tetragonal ReAu₃AlSi (No. 129)
functional: r2SCAN
net magnetic moment: 0.00 μB/atom